UOsGa5 (space group #123), +3% biaxial strain in the (100) plane / optB88-vdW+SOC / net magnetization: 0.00 μB/atom
Cu2SnTe3 (space group #44), at 1 GPa / r2SCAN / distance from Cu to its farthest first-shell neighbor: 2.569 Å / volumetric strain: -1.847 %
anti-Ruddlesden–Popper Ca4As2O, +0.75% biaxial strain in the (100) plane / r2SCAN / effective mass of electrons: 0.30 m0
Nb6AlIn (space group #200) / r2SCAN / average volume per atom: 18.0 Å^3/atom
alpha-lithium nitride / PBE0 / computed VBM–CBM gap: 2.67 eV [measured: band gap 2.2 eV (300 K)]
trirutile Ta2VO6 / r2SCAN (remark: not the ground state) / unit-cell edge length a: 4.773 Å / c lattice constant: 9.105 Å / density: 8.146 g/cm3 / average distance from each atom to its closest neighbor: 1.996 Å [measured: a = 4.758, c = 9.159 Å (trirutile)]
Pb2SeTe (space group #227) / r2SCAN / formation energy from the elements: -0.59 eV per atom
Ta2TiVC3 (space group #8) / mTASK / computed VBM–CBM gap: 0.00 eV